First-principles data

Formula; Symmetry; Case; Method; Surface energy γ [J m-2]
(101̄1)-oriented trigonal MgBe₂N₂ surface; P3̄m1; top layer Be, then N; DFT (r2SCAN); 1.2
(001)-oriented tetragonal DyCu₂Ge₂ surface; I4/mmm; top layer a half layer of Dy, then Ge; DFT (r2SCAN); 1.5